We ran HSE06 hybrid DFT on rhombohedral Sb in R-3m (+1% biaxial strain in the (11-20) plane) (remark: doubtful: the k-mesh, or the interpolation on it, may be too coarse) and found that its density of states within about 0.2 eV of the Fermi energy is 0.047 states/eV per atom.
We ran WC on In3NAs2 in P3m1 (-3% uniaxial strain along [0001]) and found that its density of states within about 0.2 eV of the Fermi energy is 0.118 states/eV per atom.